Calculated properties

Task: estimate the r2SCAN meta-GGA result for Ni<sub>3</sub>GeSe<sub>4</sub> [I-42m].
Answer: near-Fermi-level density of states (DOS, window half-width ≈ 0.2 eV) 0.721 states/eV per atom

Q: What does r2SCAN meta-GGA give for NiCoRu [Pmm2]?
A: The near-Fermi-level density of states (DOS, window half-width ≈ 0.2 eV) is 1.022 states/eV per atom, the spin polarisation near the Fermi level is -35.38 % and the maximum local spin moment is 1.964 Bohr magnetons.

Task: estimate the r2SCAN+SOC result for the (100) surface of Ti2MoAl3 [Cmmm] (6.1 Å film).
Answer: near-Fermi-level density of states (DOS, window half-width ≈ 0.2 eV) 0.663 states/eV per atom

Task: estimate the DFT (PBEsol) result for the (100) surface plane of AlZn<sub>2</sub>Mg<sub>2</sub> [P4/mbm] (thickness t = 6.6 Å) (remark: doubtful).
Answer: near-Fermi-level density of states (DOS, window half-width ≈ 0.2 eV) 0.465 states/eV per atom